DFT results

| Compound | Space group | Functional | Valence-band separation E_v1 − E_v2 [eV] |
|---|---|---|---|
| Rb₂HfO₄H₂ | C2/m, #12 | r2SCAN | 0.22 |
| C20H11F2NO2 | P-1 | r²SCAN+rVV10 | 0.00 |
| Mg₃Rb₂F₈ | C2/m, #12 | r2SCAN | 0.00 |
| Cu₂YHoO₄ | P-3m1, #164 | r2SCAN | 0.00 |
| Mo₄Li₂O₁₃ | P-1, #2 | r2SCAN | 0.05 |
| ZnCaOSe | Cmc2₁, #36 | r2SCAN | 0.31 |
| La₂SrSe₄ | I-42d, #122 | r²SCAN+rVV10 | 0.00 |
| K2S2O6 | P321 | r2SCAN | 0.00 |